Simulation summary

* Mo3S5Te, P dopant on a S site (P_S) (site 3 of 5) in a sheet, 1-in-15 replacement: r2SCAN meta-GGA (remark: doubtful) ionization potential (IP) 5.4 eV
* MgPdGa [Pnma]: MGGAC average DOS within approximately ±0.4 eV of the Fermi level 0.303 states/eV per atom
* OSi10Sr10 [C2/m, monoclinic], Ba dopant on a Sr site (Ba_Sr) (14-fold site), 1-in-20 replacement: HSE06 hybrid DFT average DOS within approximately ±0.4 eV of the Fermi level 0.237 states/eV per atom
* Fe3As [P63/mmc], (0001) surface, 8.4 Å film: DFT (PBEsol) average DOS within approximately ±0.2 eV of the Fermi level 0.906 states/eV per atom, spin polarization P close to the Fermi level -28.98 %, largest local magnetic moment (spin contribution) 2.300 μB
* SeTeZn2 [R3m, rhombohedral], neutral Zn-site vacancy (V_Zn) (site 2 of 8), vs. pure elements, 48 atoms/cell: MACE-MPA-0 (machine-learned potential) ΔEf 2.2 eV
* Cs3FH2 [I4/mmm, tetragonal]: DFT (PBEsol) E_f -1.0 eV/atom
* ScBiTe3 [R3m]: r²SCAN+D3(BJ) orientationally averaged effective hole mass (harmonic average) 0.484 m_e
* CaPPt [P213, cubic], neutral O interstitial (O_i), vs. pure elements, 24 atoms/cell: r2SCAN meta-GGA ΔEf -2.9 eV
* Bi4O4Se3 [Amm2, orthorhombic], Sn dopant on a Bi site (Sn_Bi) (site 1 of 3), 8.33% Sn doping: HSE06 hybrid DFT theoretical largest gap near EF 1.167 eV, theoretical energy separation between the highest filled and lowest empty states 0.000 eV
* SiTaTe [P4/nmm, tetragonal], two-dimensional crystal, 1-layer: r²SCAN+D3(BJ) E_vac − EF 4.2 eV
* Au2La8Pt [C2/m, monoclinic], (110) face, 15.0 Å thick film: HSE12s average DOS within approximately ±0.2 eV of the Fermi level 1.021 states/eV per atom
* CaCoNi2Ga4 [R-3m], (11-20) surface, 6.0 Å film: DFT (PBEsol) average DOS within approximately ±0.2 eV of the Fermi level 0.655 states/eV per atom